Calculated properties

Within r2SCAN+rVV10, adsorbed SiHCl<sub>3</sub> on rutile SnO<sub>2</sub>(110) after fluorination to 4.7 terminal plus 4.7 bridging F per nm² (coverage 0.78 per nm², intact) (remark: at best metastable, as a reacted form is lower in r2SCAN+rVV10) is found to have a shortest nonbonded Cl···F distance between adsorbate Cl and surface F of 3.02 Å, a largest adsorption-induced change in Si-Cl bond length of 0.011 Å and a largest adsorption-induced change in Si-H bond length of 0.000 Å.